Within r2SCAN+rVV10, a lone Ta atom adsorbed on Co(0001) with both in-plane lattice constants expanded by 3% (remark: this method missed its lab check on metal adatoms) is found to have an E_ads (vs. isolated atom, negative = bound) of -6.510 eV.
one adsorbed Fe atom on the bare (100) surface of MgO was studied in DFT (PBEsol) (remark: the same calculation in r2SCAN+rVV10 missed its lab check on metal adatoms), where its E_ads (vs. isolated atom, negative = bound) equals -1.671 eV.
Within DFT (PBEsol), an individual aluminum adatom on the surface of monolayer 1T-HfSe2 (remark: the same calculation in r2SCAN+rVV10 missed its lab check on metal adatoms) is found to have an E_ads (vs. isolated atom, negative = bound) of -2.764 eV.
a lone Si ad-atom on Pt(111) was studied in r2SCAN+rVV10 (remark: not checked against measurements; the program warned about an electronic state), where its E_ads (vs. isolated atom, negative = bound) equals -6.481 eV.
a lone Mn adatom on biaxially stretched single-layer MoS2 (1.5% tensile strain) was studied in HSE06+D3(BJ)//r2SCAN+rVV10 (remark: the same calculation in r2SCAN+rVV10 missed its lab check on metal adatoms; functionals disagree on its spin), where its E_ads (vs. isolated atom, negative = bound) equals -1.147 eV.
Within RPBE, a lone Ni adatom on 1.5% biaxially compressed Rh(111) (remark: the same calculation in r2SCAN+rVV10 missed its lab check on metal adatoms; functionals disagree on its spin) is found to have an E_ads (vs. isolated atom, negative = bound) of -3.202 eV.
Within rev-vdW-DF2, one adsorbed Ge atom on the bare (100) surface of TaC (remark: not checked against measurements) is found to have an E_ads (vs. isolated atom, negative = bound) of -3.997 eV.
a single C adatom on monolayer 1T-HfS2 was studied in HSE06+D3(BJ)//r2SCAN+rVV10 (remark: not checked against measurements; the adatom is metastable, as it's lower once it enters or rearranges the surface), where its E_ads (vs. isolated atom, negative = bound) equals -3.232 eV.
an individual molybdenum adatom on the surface of monolayer 1T-ZrS2 was studied in rev-vdW-DF2 (remark: the same calculation in r2SCAN+rVV10 missed its lab check on metal adatoms), where its E_ads (vs. isolated atom, negative = bound) equals -4.575 eV.
Within r2SCAN+rVV10, a lone Os ad-atom on Au(100) (remark: this method missed its lab check on metal adatoms; the adatom is metastable, as it's lower once it enters or rearranges the surface) is found to have an E_ads (vs. isolated atom, negative = bound) of -4.552 eV.
Within r2SCAN+rVV10, a single Ni adatom on W(110) under 1.5% of biaxial compression (remark: this method missed its lab check on metal adatoms) is found to have an E_ads (vs. isolated atom, negative = bound) of -4.763 eV.
an isolated Ir adatom on clean β-Mo2N(001) was studied in r2SCAN+rVV10 (remark: this method missed its lab check on metal adatoms; a lower site may have been missed; the adatom is metastable, as it's lower once it enters or rearranges the surface; the slab's magnetism may be an artefact), where its E_ads (vs. isolated atom, negative = bound) equals -6.415 eV.
one adsorbed F atom on the bare (110) surface of GaAs was studied in HSE06+D3(BJ)//r2SCAN+rVV10 (remark: not checked against measurements), where its E_ads (vs. isolated atom, negative = bound) equals -3.533 eV.
a lone Al atom adsorbed on Ti(0001) with both in-plane lattice constants expanded by 3% was studied in RPBE (remark: the same calculation in r2SCAN+rVV10 missed its lab check on metal adatoms), where its E_ads (vs. isolated atom, negative = bound) equals -3.179 eV.
Within r2SCAN+rVV10, the W monomer on Al(111) with a quarter of the first-layer atoms replaced by Mg (remark: this method missed its lab check on metal adatoms; the adatom is metastable, as it's lower once it enters or rearranges the surface; functionals disagree on its spin; the added element's arrangement is assumed) is found to have an E_ads (vs. isolated atom, negative = bound) of -4.025 eV.
Within r2SCAN+rVV10, a lone Ge ad-atom on Pd(111) (remark: not checked against measurements; the slab's magnetism may be an artefact) is found to have an E_ads (vs. isolated atom, negative = bound) of -5.512 eV.
a single Ag adatom on hydroxylated α-Al2O3(0001), with 15.3 bridging OH per nm² was studied in r2SCAN+rVV10 (remark: this method missed its lab check on metal adatoms), where its E_ads (vs. isolated atom, negative = bound) equals -0.640 eV and its adsorption energy from the free atom, in one structure with a surface group's bond to H opened equals 0.470 eV.
Within DFT (PBEsol), V/Mo(100) (single adatom) (remark: the same calculation in r2SCAN+rVV10 missed its lab check on metal adatoms) is found to have an E_ads (vs. isolated atom, negative = bound) of -6.103 eV.
Within RPBE, a single Ge adatom on bare ZrN(100) (remark: not checked against measurements; the program warned about an electronic state) is found to have an E_ads (vs. isolated atom, negative = bound) of -3.517 eV.
a single antimony adatom on the chlorine-terminated (111) surface of silicon (one chlorine atom per top-layer atom) was studied in rev-vdW-DF2 (remark: not checked against measurements; the adatom is metastable, as it's lower once it enters or rearranges the surface), where its E_ads (vs. isolated atom, negative = bound) equals -0.164 eV.
one adsorbed Bi atom on the bare (10-10) surface of GaN was studied in HSE06+D3(BJ)//r2SCAN+rVV10 (remark: the same calculation in r2SCAN+rVV10 missed its lab check on metal adatoms), where its E_ads (vs. isolated atom, negative = bound) equals -2.302 eV.
Within RPBE, a lone Ni atom adsorbed on Ag(111) with both in-plane lattice constants expanded by 1.5% (remark: the same calculation in r2SCAN+rVV10 missed its lab check on metal adatoms) is found to have an E_ads (vs. isolated atom, negative = bound) of -2.062 eV.
a single O adatom on Zr(0001) was studied in DFT (PBEsol) (remark: not checked against measurements), where its E_ads (vs. isolated atom, negative = bound) equals -9.369 eV.
Within RPBE, a single Ti adatom on Ni(100) (remark: the same calculation in r2SCAN+rVV10 missed its lab check on metal adatoms) is found to have an E_ads (vs. isolated atom, negative = bound) of -5.192 eV.
Within RPBE, a lone H ad-atom on Nb(110) (remark: not checked against measurements) is found to have an E_ads (vs. isolated atom, negative = bound) of -3.086 eV.
Within DFT (PBEsol), a lone Cu ad-atom on Os(0001) (remark: the same calculation in r2SCAN+rVV10 missed its lab check on metal adatoms) is found to have an E_ads (vs. isolated atom, negative = bound) of -3.816 eV.
Within r2SCAN+rVV10, a lone Cl ad-atom on Hf(0001) (remark: not checked against measurements; the program warned about an electronic state; the slab's magnetism may be an artefact) is found to have an E_ads (vs. isolated atom, negative = bound) of -5.336 eV.
the Co monomer on Cu(111) with a quarter of the first-layer atoms replaced by Pt was studied in DFT (PBEsol) (remark: the same calculation in r2SCAN+rVV10 missed its lab check on metal adatoms; the added element's arrangement is assumed), where its E_ads (vs. isolated atom, negative = bound) equals -3.416 eV.
Within RPBE, one cobalt adatom on a 1×1 commensurate silver overlayer two atomic layers thick on Ru(0001) (remark: the same calculation in r2SCAN+rVV10 missed its lab check on metal adatoms; a lower site was missed; a lower site may have been missed; the adatom is metastable, as it's lower once it enters or rearranges the surface; the adatom is partly embedded, or the surface buckles under it; the added element's arrangement is assumed) is found to have an E_ads (vs. isolated atom, negative = bound) of -2.869 eV.
one adsorbed O atom on the bare (110) surface of RuO2 was studied in RPBE (remark: not checked against measurements; the slab's magnetism may be an artefact), where its E_ads (vs. isolated atom, negative = bound) equals -3.776 eV.
a lone Cl ad-atom on Fe(100) was studied in r2SCAN+rVV10 (remark: not checked against measurements), where its E_ads (vs. isolated atom, negative = bound) equals -4.228 eV.
Within HSE06+D3(BJ)//r2SCAN+rVV10, an individual sodium adatom on the surface of monolayer 1T-PtS2 (remark: the same calculation in r2SCAN+rVV10 missed its lab check on metal adatoms; the program warned about an electronic state; may depend on the cell and k-mesh) is found to have an E_ads (vs. isolated atom, negative = bound) of -1.814 eV.